Calculated properties

Compound & Theory & γ$_{int}$ [J m-2] \\
\hline
Mo$_3$Ge on a N-terminated diamond (110) substrate & r²SCAN & 5.79 \\